crystal & system & functional & remark & log10 k_fwd (k_fwd in s⁻¹, adsorbed reactant) at 400 °C \\
\hline
a-SiO2 (4.1 OH/nm²) & reaction O-[C5H13O2Si]* + MoCl5 → O-MoCl4* + [C5H13O2Si]Cl at a full inhibitor layer of trimethoxy(propyl)silane (bound by Si(nPr)(OMe)3 + H* → SiC5H13O2* + CH4O; 2.8 per nm²), less one molecule per cell,, at a gas pressure of 10 Pa, in a 1.45 nm² simulation cell & transition-state theory on rev-vdW-DF2//r2SCAN+rVV10 & not checked against measurements; one patch of a glass that a learned potential made; the slab has a lower form; with estimated vibrations & -4.8 \\